r²SCAN predicts that V5WAl2 in Pbam, #55 has a vanadium 3d density of states at the Fermi energy per eV per vanadium atom of 0.98, a tungsten 5d density of states at the Fermi energy per eV per tungsten atom of 0.29 and an aluminum 3p density of states at the Fermi energy per eV per aluminum atom of 0.10.